{"formula": "Fe6NiGe", "sg": "C2/m", "xc": "DFT-r2SCAN", "site moments (Ni) [μB]": 1.11, "site moments (Ge) [μB]": -0.06}
{"formula": "PbBOF3", "sg": "P2_1/c", "xc": "DFT-HSE06", "calculated band gap [eV]": 6.34}